Simulation summary

short-circuited Ru(0001)/Pca2_1-Hf0.5Zr0.5O2(111)/Ru(0001) heterostructure, 6 cation planes thick, ordered alloy, hcp Ru strained to fit the film, abrupt single-domain model, polarization counted from cubic fluorite, with W in place of the metal of the electrode's first plane at its top interface, polarized toward the top interface, at the interface that the polarization points away from / r²SCAN+rVV10 (remark: not checked against measurements; the film became distorted at an interface) / areal density of contacts from the film's O to the electrode's Ru 11.0 per nm² / shortest length of contacts from the film's O to the electrode's Ru 1.99 Å / mean length of contacts from the film's O to the electrode's Ru 2.18 Å / areal density of contacts from the film's Zr to the electrode's Ru 17.7 per nm² / shortest length of contacts from the film's Zr to the electrode's Ru 2.91 Å / mean length of contacts from the film's Zr to the electrode's Ru 3.41 Å